InP, vacancy-mediated Y diffusion on the In sublattice, path: the lowest for long-range travel, charge -3 by r²SCAN (remark: a rival form or path lies close; this method missed its lab check) → migration barrier at a hydrostatic volume change of -1.5% 1.742 eV, migration barrier at a hydrostatic volume change of +1.5% 1.760 eV, migration barrier at -2% biaxial strain in the (001) plane in the most favourable orientation 1.615 eV, migration barrier at +2% biaxial strain in the (001) plane in the most favourable orientation 1.639 eV, migration barrier at -1% strain under uniaxial stress along [110] in the most favourable orientation 1.690 eV, migration barrier at +1% strain under uniaxial stress along [110] in the most favourable orientation 1.723 eV
amorphous ZnSnO3 network, one Ne atom, single-cell bottleneck, center-to-nearest-atom distance 1.04 Å in the pristine glass, closest approach 2.11 Å between Ne and Zn by transition-state theory on r2SCAN+rVV10 (remark: not checked against measurements; a learned potential made the glass; bonds of the glass change; the gas only turns or shifts at the saddle; uncertain by an order of magnitude or more; a real film may be far more permeable) → log10 of the permeability in mol/(m s Pa) (that cell's, dilute gas, 25 °C) -47.8, log10 of the permeability in mol/(m s Pa) (that cell's, dilute gas, 200 °C) -35.3, log10 of the permeability in mol/(m s Pa) (that cell's, dilute gas, 400 °C) -28.9